Compound, Symmetry, System, Functional, Result
Ti2Au6Zn, C2/m, -, r2SCAN, nearest neighbours (Au–Zn) 2.73 Å; nearest neighbours (Ti–Au) 2.76 Å
triclinic Ca5Cu2Rh2O12, "P1, no. 1", -, r²SCAN+U, mean Bader basin volume (Ca) 11.6 Å³; mean Bader basin volume (Cu) 11.2 Å³; mean Bader basin volume (Rh) 9.9 Å³; mean Bader basin volume (O) 13.6 Å³
tetragonal ScAg4Zn5, "P4/mmm, no. 123", -, r2SCAN, nearest neighbours (Ag–Zn) 2.71 Å; nearest neighbours (Sc–Zn) 2.90 Å
cubic Sr4MnTi3O12, "Im-3m, no. 229", -, r²SCAN+U shifted to the HSE06 gap, onset of direct absorption at 10 per μm 3.92 eV; direct absorption at 589 nm 0.00 per μm; efficiency of an ideal solar cell 0.5 μm thick by direct absorption 1.1 %
YZr9O20, P1, -, r2SCAN, magnetic moment 0.03 μB/atom
Ba7Ca2Mn3V2O20, R-3m, -, r²SCAN+U, volume 14.9 Å³/atom
trigonal KAgTeCl6, "P312, no. 149", -, r²SCAN+rVV10, volume 29.6 Å³/atom
tetragonal LuTiSi, "P4/nmm, no. 129", -, r2SCAN, bulk modulus 102 GPa
tetragonal Hf3Cu4, "I4/mmm, no. 139", -, r2SCAN, interband ε2 (3 eV) 18; interband ε2 (5 eV) 9.8
trigonal FrK2I3, "P-3m1, no. 164", -, r²SCAN+rVV10, mean Bader basin volume (Fr) 46.7 Å³; mean Bader basin volume (K) 23.3 Å³; mean Bader basin volume (I) 63.3 Å³
SnSbSe, R-3m, 121Sb Mössbauer spectrum, r²SCAN+rVV10, isomer shift against InSb (Sb) -1.96 mm/s; quadrupole coupling (Sb) 2.81 mm/s; field gradient Vzz (Sb) -6.42 ×10²¹ V/m²; field gradient's asymmetry (Sb) 0.00
FeAlO3, Pna21, -, r²SCAN+U, electron mass (along a) 6.4 m_e; electron mass (along c) 34 m_e